Computed values

DFT-r2SCAN run on orthorhombic Ti-Pt-Zn compound Ti3Pt3Zn2 in Immm, no. 71 finished: computed band gap in the presence of spin-orbit coupling = 0.00 eV
DFT-r2SCAN run on tetragonal Sc-Cr-Rh compound ScCrRh2 in P4/mmm, no. 123 finished: real permittivity ε′ at 633 nm = -3.1, Im(ε) at 633 nm = 23
DFT-r2SCAN run on rhombohedral cesium rubidium rhenium oxide (CsRbRe2O8) in R-3m, no. 166 finished: V/N = 20.2 Å³ per atom
DFT-r2SCAN run on V6MoGe in Cmmm finished: mean ε2 over 800–2500 nm (interband only, no Drude term) = 55